{"compound": "step in which adsorbed CH2C(O)CHCHCHC and adsorbed O react to give adsorbed CH2C(O)CCHCHC and adsorbed OH on Rh(211)", "method": "rev-vdW-DF2", "remark": "this method missed its lab check", "E_act vs. separately adsorbed reactants [eV]": 1.12}
{"compound": "CH3CHCH3 adsorbed on Si-terminated C54-TiSi2(111)", "method": "RPBE//rev-vdW-DF2", "remark": "the same calculation in rev-vdW-DF2 missed its lab check", "formation energy w.r.t. CH4(g) + H2(g) [eV]": 2.39}
{"compound": "methylated amorphous SiO2 (a model of SiOCH), with 2.8 Si-CH3 and 1.4 OH per nm²", "system": "bis(cyclopentadienyl)cobalt adsorbed, 1.45 nm² cell", "method": "r²SCAN+rVV10", "remark": "one patch of a glass that a learned potential made; the slab may have a lower form", "difference in cell dipole moment, after minus before adsorption (positive if its positive end points outward) [e Å]": 0.07, "zero-point energy correction to the adsorption energy [eV]": 0.06, "entropy change on adsorption (harmonic approximation, 250 °C, 1 bar) [J/(mol K)]": -174}
{"compound": "rutile (titanium dioxide)", "system": "Ga replacing Ti (Ga_Ti), charge 0, spin 1/2, about C1 symmetry, nucleus: Ga with 6 O at 1.93 to 2.04 Å, part of the defect, 2.04 Å from the atom with the most spin", "method": "r²SCAN on HSE06 geometries", "remark": "the isotropic part lacks core polarization; in a test radical the isotropic part was over 25% off the all-electron value", "isotropic hyperfine parameter a(⁶⁹Ga) [MHz]": -56.9, "Ga-69 dipolar hyperfine constant A_dip (A∥ = A_iso + 2A_dip) [MHz]": -0.89}
{"compound": "reaction Si(OH)3-OGa(OH)2(H2O) + H3PO4 (aqueous Si–O cleavage, Ga silicate cluster model)", "system": "with 3 extra explicit water molecules and 1 M etchant, via an associative route", "method": "LC-ωPBE-D3(BJ)/SMD//B3LYP-D4", "remark": "this method missed its lab check; the change with temperature is unreliable; the metal has fewer neighbors than in many solids, so may react far more easily than its film; the metal may hold too few waters; forms with a further bridge, which can be much lower, were left out", "log10 of the pseudo-first-order Eyring rate constant per bond in s⁻¹ at 80 °C and 1 mol/L etchant": 4.4, "log10 of the pseudo-first-order Eyring rate constant per bond in s⁻¹ at 160 °C and 1 mol/L etchant": 3.7}
{"compound": "second transition state in the aqueous cleavage of the Si-N bond of Si(OSi(OH)3)(OH)2-NHSiH3 (a cluster model of nitride with silica on it) by F⁻", "system": "3 further explicit waters, etchant at 1 mol/L, associative path; at this point: 2 H transfers", "method": "ωB97M-V/SMD//B3LYP-D4", "Si-N WBO (bond to leaving group)": 0.50, "IAO-derived charge of the silicon center [e]": 1.88, "q_IAO(leaving N) [e]": -1.04}
{"compound": "clean monoclinic WO3(001)", "system": "ordered monolayer of the amine C10H6F17N (R-NH2 → RNH2*, R = 1H,1H,2H,2H-perfluorodecyl)", "method": "rev-vdW-DF2", "remark": "not checked against measurements; a small difference, which magnifies errors", "reaction energy per additional molecule as coverage goes from 1.84 to 3.69 nm⁻² (negative if favourable) [eV]": -2.1}
{"compound": "bare Cu(111)", "system": "(diisopropylamino)silane adsorbed, 0.88 nm² cell", "method": "optB88-vdW//r²SCAN+rVV10", "remark": "not checked against measurements", "molecular ΔE_ads (negative for binding) [eV]": -0.71}
{"compound": "splitting of Al(CH3O)Cl2* into AlCl2* and CH3O* on the Al3Ta(110) surface with aluminum as the outermost layer", "method": "optB88-vdW//rev-vdW-DF2", "remark": "this method puts whole depositions too far uphill", "Δ_rE for separately adsorbed species [eV]": 0.84}
{"compound": "reactant-side complex (gas-phase addition, MoO2F2 + H2O → MoO(OH)2F2)", "system": "S = 0", "method": "PW6B95-D3(BJ)//ωB97X-D3(BJ)", "remark": "not checked against measurements", "enthalpy change from the free reactants at 298 K [kJ/mol]": -45.2}
{"compound": "threefold-coordinated Si with a dangling bond and three Si neighbours near the interface of SiO2 with Si0.75Ge0.25(001) pseudomorphically strained to Si", "system": "0.8 Å into the Si0.75Ge0.25 from interface 2, total charge 0, reaction: Si-H → H in one of that atom's back bonds", "method": "r²SCAN + transition-state theory with a kT/h prefactor", "remark": "one path at one site in one model; the same calculation in HSE06 missed its lab check", "log10 of the zero-point-energy-corrected forward reaction frequency in Hz (s⁻¹) at 125 °C": -7.6, "log10 of the zero-point-energy-corrected forward reaction frequency in Hz (s⁻¹) at 400 °C": 1.0, "zero-point-corrected log10 of the reverse reaction rate in s⁻¹ at 125 °C": 9.9, "zero-point-corrected log10 of the reverse reaction rate in s⁻¹ at 400 °C": 11.4}
{"compound": "monoclinic ZrO2", "space_group": "P21/c", "system": "Hg on Zr's site, net spin 1 μB at charge -3 and 0 μB at charge -4", "method": "HSE06 hybrid DFT", "remark": "one charge is never the lowest (negative U); it has rearranged away from the named sites", "configuration coordinate displacement ΔQ for the -3/-4 transition [amu^½ Å]": 6.92, "maximum atomic displacement between charge states -3 and -4 [Å]": 0.45}